Computed values

Compound & Space group & Method & Computed band gap [eV] \\
\hline
Ge$_2$Sn$_3$S$_7$Se$_3$ & P3m1 & HSE06+D3(BJ) & 0.85 \\
Zr3GeO8 & P-43m & evGW0@r²SCAN & 5.99 \\